With r2SCAN+rVV10, we obtain for AuKPuS3 (Cmcm, #63) an average Bader volume of K of 20.8 Å^3, an average Bader volume of Au of 23.0 Å^3, an average Bader volume of Pu of 18.5 Å^3 and an average Bader volume of S of 28.0 Å^3.
Calculations on AsSmTe (Pnma, #62) with r2SCAN+rVV10 yield an average Bader volume of Sm of 18.6 Å^3, an average Bader volume of As of 24.8 Å^3 and an average Bader volume of Te of 35.0 Å^3.
With r2SCAN, we obtain for AlCuSr (C2/m, #12) an average Bader volume of Sr of 21.4 Å^3, an average Bader volume of Cu of 26.4 Å^3 and an average Bader volume of Al of 25.3 Å^3.
Calculations on Ba3O9Sn2Y (P-3m1, #164) with r2SCAN yield an average Bader volume of Ba of 23.0 Å^3, an average Bader volume of Y of 11.6 Å^3, an average Bader volume of Sn of 9.6 Å^3 and an average Bader volume of O of 14.1 Å^3.
Calculations on Sr3(PO4)2 (tristrontium phosphate) (P21/c, #14) with r2SCAN yield an average Bader volume of Sr of 18.5 Å^3, an average Bader volume of P of 2.9 Å^3 and an average Bader volume of O of 19.0 Å^3.
Calculations on CsSmCdTe3 (Cmcm) with r2SCAN+rVV10 yield an average Bader volume of Cs of 39.5 Å^3, an average Bader volume of Sm of 20.0 Å^3, an average Bader volume of Cd of 22.4 Å^3 and an average Bader volume of Te of 48.1 Å^3.
Calculations on Rh2InP (Pmmn) with r2SCAN yield an average Bader volume of Rh of 16.8 Å^3, an average Bader volume of In of 18.9 Å^3 and an average Bader volume of P of 12.9 Å^3.
With r2SCAN+rVV10, we obtain for ClCs2I3Pb (Immm, #71) an average Bader volume of Cs of 43.2 Å^3, an average Bader volume of Pb of 24.4 Å^3, an average Bader volume of I of 57.9 Å^3 and an average Bader volume of Cl of 36.4 Å^3.
With r2SCAN, we obtain for Au6NiZn2 (C2/m, #12) an average Bader volume of Ni of 11.6 Å^3, an average Bader volume of Au of 18.3 Å^3 and an average Bader volume of Zn of 11.1 Å^3.
With r2SCAN, we obtain for CN3Ti4 (P2/c, #13) an average Bader volume of Ti of 7.7 Å^3, an average Bader volume of C of 12.0 Å^3 and an average Bader volume of N of 11.5 Å^3.
Calculations on AgF5Pt (C2/c, #15) with r2SCAN yield an average Bader volume of Ag of 19.0 Å^3, an average Bader volume of Pt of 12.4 Å^3 and an average Bader volume of F of 13.5 Å^3.
Calculations on HgRhF6 (R-3) with r2SCAN yield an average Bader volume of Hg of 18.2 Å^3, an average Bader volume of Rh of 10.4 Å^3 and an average Bader volume of F of 13.9 Å^3.